G0W0@r2SCAN (with r2SCAN's spin-orbit coupling added) gives Bi2MgSnO6 (R3, no. 146) a calculated minimum direct band gap (G0W0+SOC) of 4.40 eV and a calculated direct QP gap minus fundamental QP gap (G_0W_0, SOC included) of 0.27 eV.

r2SCAN+rVV10 gives MgHgTe2 (I-42d, no. 122) a compression modulus of 41 GPa.